Crystal  Symmetry  System  Method  Remark  Dilatation at 47.5% applied strain in tension [%]  Dilatation at 50% applied strain in tension [%]  Dilatation at 52.5% applied strain in tension [%]  Dilatation at 55% applied strain in tension [%]  Dilatation at 57.5% applied strain in tension [%]  Dilatation at 60% applied strain in tension [%]
SrF2  Fm-3m, cubic  fluorite lattice, pulled along [100], free to deform laterally and in shear  r2SCAN meta-GGA  past the first instability in r2SCAN  42.5  46.7  51.1  55.7  60.4  65.4